Compound; Case; Theory; Remark; Result
bilayer of α-In2Se3-type In2Te3 (fourfold side down) in AbBcA BaAcB stacking; sites lettered from the bottom, anions in capitals; HSE06 on r2SCAN+rVV10 geometries; "not checked against measurements; a layer's own planes slip at some shifts, so it may keep its form only by symmetry"; theoretical E_g 0.37 eV
wurtzite AlN co-doped with Ca (4.17% of cation sites) and Ge (4.17% of cation sites); stress-free, one quasi-random Al44Ca2Ge2N48 cell, uniform polarization reversal through the layered hexagonal structure; HSE06 on r2SCAN+rVV10 geometries; -; theoretical E_g (at the transition state) 3.84 eV
bilayer of SnSSe (S-Sn-Se from the bottom) on SnSSe (Se-Sn-S from the bottom) in AcB AcB stacking; sites lettered from the bottom, anions in capitals; r2SCAN+rVV10; not checked against measurements; theoretical E_g 1.24 eV
polar o-HfO2 co-doped on the cation sublattice with Mg (6.25%) and W (6.25%); stress-free, one quasi-random Hf28Mg2W2O64 cell, lowest unconstrained path found for polarization reversal in 32 formula units; HSE06 on r2SCAN+rVV10 geometries; -; theoretical E_g (at the transition state) 4.23 eV
ZrSSe (Se-Zr-S from the bottom) on PtSe2 bilayer in AbC AbC stacking; sites lettered from the bottom, anions in capitals, strained to a common lattice; DFT (LDA); "not checked against measurements; rough, as the gap is nearly or fully closed"; theoretical E_g 0.10 eV
HfO2 + 6.25 at.% In (cation basis), orthorhombic Pbca, antipolar, with 1.56% of O sites empty to balance the dopant charge; clamped to the polar phase's (001) plane at -2% biaxial strain, in its own lowest orientation, one quasi-random Hf30In2O63 cell; r2SCAN+rVV10; not checked against measurements; theoretical E_g (counting any defect levels) 4.13 eV
Ba-doped polar orthorhombic HfO2 (Pca2₁) with Ba on 6.25% of cation sites and charge-compensating vacancies on 3.12% of O sites; clamped to the polar phase's (111) plane at 0% biaxial strain, in its own lowest orientation, one quasi-random Hf30Ba2O62 cell; DFT (r2SCAN); not checked against measurements; theoretical E_g (counting any defect levels) 4.41 eV
antipolar orthorhombic (Pbca) ZrO2 co-doped with 12.5 cat.% Al and 6.25 cat.% W; stress-free, one quasi-random Zr26Al4W2O64 cell; DFT (LDA); not checked against measurements; theoretical E_g (counting any defect levels) 2.09 eV